Simulation summary

hybrid DFT (HSE06) gives neutral antisite germanium on the aluminum sublattice in trigonal EuAl2Ge2 (P-3m1) (30 atoms per supercell, pure elements as reference) (remark: doubtful: it includes the strain energy of another functional's geometry) a defect formation enthalpy ΔH_f of 1.0 eV.

PBEsol+DMFT predicts that Ni3Sn2Sb (Cmcm) has a maximum long-time d-shell magnetic moment in the paramagnetic phase of 0.055 μ_B, a largest instantaneous d-shell moment m_inst of 0.969 μ_B and a mass enhancement m*/m of 1.227.